First-principles data

| formula | symmetry | method | result |
|---|---|---|---|
| TaNbSb2 | Imm2 | LDA | calculated density 10.54 g cm⁻³; mean NN distance 2.759 Å; unit cell dimension a 3.671 Å; b lattice parameter 3.694 Å; unit-cell parameter c 12.02 Å; average of the 6 shortest interatomic distances from the Sb site 2.768 Å |
| Ni2Zn2Nb2O9 | P-3c1 | PBE+U | largest local magnetic moment (spin contribution) 1.790 Bohr magnetons |